formula	space group	functional	theoretical Eg^dir [eV]
Ca2AlBiO6	R3	LDA	2.197